formula, system, theory, remark, φ (uncoated substrate) [eV]
adsorbate-free Ir(111) surface, "ordered monolayer of the carboxylic acid C12H24O3 (R-COOH → RCOO* + ½ H2, R = 11-hydroxyundecyl), grafting density 4.49 molecules/nm², 2 per simulation cell", optB88-vdW on rev-vdW-DF2 geometries, not checked against measurements; noisy by about 0.05 eV, 5.77
adsorbate-free Ta(110) surface, "ordered monolayer of the carboxylic acid C7H6O2 (R-COOH → RCOO* + ½ H2, R = phenyl), grafting density 4.35 molecules/nm², 2 per simulation cell", optB88-vdW on rev-vdW-DF2 geometries, not checked against measurements; noisy by about 0.05 eV, 4.99
adsorbate-free Al(111) surface, "ordered monolayer of the phosphonic acid C6H7O3P (R-PO(OH)2 → RPO3H* + ½ H2, R = phenyl), grafting density 3.63 molecules/nm², 1 per simulation cell", r²SCAN+rVV10 on rev-vdW-DF2 geometries, not checked against measurements, 4.17